Calculated properties

formula, space group, system, method, remark, net spin magnetization summed over all C sites [electrons], net spin magnetization summed over all Hf sites [electrons], net spin magnetization summed over all O sites [electrons]
HfO2, Pca21, "C on O's site next to a vacancy of O, charge -1, spin 1/2, on the O site with 3 Hf at a mean 2.10 Å and the O site with 4 Hf at a mean 2.18 Å, about C1 symmetry", PBEsol on HSE06 geometries, this charge is never the stable one; the electron may be partly the host's own, 0.07, 0.62, 0.31